DFT results

When a random distribution of Mo on the Ni sublattice of NiAl (nickel monoaluminide) (Pm-3m, No. 221) (24% of Ni sites, equivalent to 11.8 per 100 total lattice sites) is calculated with DFT-PBEsol, the density of states at the Fermi level is 0.48 states/(eV atom).
We ran RPBE on rescaled r2SCAN geometries on a suspended (111)-oriented film, 1.93 nm in thickness, of TaC (tantalum(IV) carbide) (Fm-3m, No. 225) (15-layer slab, Ta-terminated on both sides) and found that its density of states at the Fermi level is 0.410 states/(eV atom).
When a suspended (001)-oriented film, 1.17 nm in thickness, of TaAs (tantalum monoarsenide) (I4_1md, No. 109) (asymmetric slab of 8 atomic layers, ordered H adlayer (8.4 atoms/nm²) on the Ta-terminated top surface) is calculated with PBEsol on rescaled r2SCAN geometries, the density of states at the Fermi level (per atom of the conductor) is 0.487 states/(eV atom).
When a suspended (001)-oriented film, 1.88 nm in thickness, of IrSi (iridium monosilicide) (Pnma, No. 62) (24 atomic layers thick, Si surface and Ir subsurface layers on each side, 0.89 Å apart before relaxation) is calculated with RPBE on rescaled r2SCAN geometries, the density of states at the Fermi level is 0.437 states/(eV atom).
When a free-standing 0.66 nm thick (100) film of TaN (Fm-3m) (3 atomic layers) is calculated with DFT-r2SCAN, the density of states at the Fermi level is 0.881 states/(eV atom).
When a random distribution of As on the Cu sublattice of Cu (copper) (Fm-3m, No. 225) (N_defects/N_sites = 2.9/100) is calculated with r2SCAN on PBEsol geometries, the density of states at the Fermi level is 0.28 states/(eV atom).
When a free-standing 1.19 nm thick (111) film of Ag (Fm-3m) (5 atomic layers, with 6.9 H atoms/nm² adsorbed in an ordered layer on the top face) is calculated with DFT-r2SCAN (remark: the adsorbed layer is unstable against desorbing as molecules), the density of states at the Fermi level (per atom of the conductor) is 0.277 states/(eV atom).
When an isolated [10-10] nanowire with a diameter of 0.45 nm, made of TaSi2 (tantalum disilicide) (P6_222, No. 180) (modeled as a periodic Ta3Si6 cell of 9 atoms) is calculated with PBEsol + non-self-consistent spin-orbit coupling on rescaled r2SCAN geometries (remark: partly reconstructed from the ideal cut), the density of states at the Fermi level is 0.691 states/(eV atom).